PBEsol+DMFT predicts that AlNi2Pd (P4/mmm) (-1% uniaxial strain along [001]) has a largest paramagnetic-state d-shell local moment at long times of 0.227 μ_B, an instantaneous d-shell moment (maximum over sites) of 1.006 μ_B and an effective mass enhancement of 1.849. PBEsol gives NaLiBe2Sb2 (P-3m1) a volume of 19.4 Å3/atom. HSE06 gives SnTaNbO6 (Cm) an a-axis lattice constant of 9.945 angstrom, a b-axis length of 3.836 angstrom, a unit-cell parameter c of 7.726 angstrom, a theoretical density of 5.987 g cm⁻³, an average nearest-neighbour interatomic distance of 1.897 angstrom and a conventional unit cell angle β of 113.2 deg. MACE-MPA-0 (machine-learned potential) predicts that RbScMnCl6 (P312) has a B0 of 17 GPa.